GGA-PBEsol predicts that LaFeGe3 in I4mm (-2.25% biaxial strain in the (001) plane) has a lowest optical phonon at the zone centre (negative if imaginary) of 108.8 cm⁻¹.
r²SCAN gives NiAs-type IrSn in No. 194 (+0.5% biaxial strain in the (11-20) plane) a lowest optical phonon at the zone centre (negative if imaginary) of 101.0 cm⁻¹.
GGA-PBEsol predicts that Li2TlCl3 in No. 71 has a lowest optical phonon at the zone centre (negative if imaginary) of 40.69 cm⁻¹, a mean electronic relative permittivity of 3.643 and a long-wavelength refractive index (mean over directions) of 1.909.
PET-OMat-S (machine-learned potential) predicts that Ba2PdCuP2 in No. 187 has a lowest optical phonon at the zone centre (negative if imaginary) of 63.84 cm⁻¹.
vdW-DF2 gives ordered Si0.5Ge0.5SSe in No. 164 a lowest optical phonon at the zone centre (negative if imaginary) of 18.22 cm⁻¹.
GGA-PBEsol predicts that TiCrSi4C6 in No. 25 has a lowest optical phonon at the zone centre (negative if imaginary) of 112.8 cm⁻¹.
SevenNet-l3i5 (machine-learned potential) gives CaMn2As2 in No. 164 (+3% biaxial strain in the (0001) plane, other dimensions held) (remark: not the ground state) a lowest optical phonon at the zone centre (negative if imaginary) of 86.83 cm⁻¹.
r²SCAN gives chi-WCo3 (-1.5% biaxial strain in the (10-10) plane) a lowest optical phonon at the zone centre (negative if imaginary) of 101.5 cm⁻¹.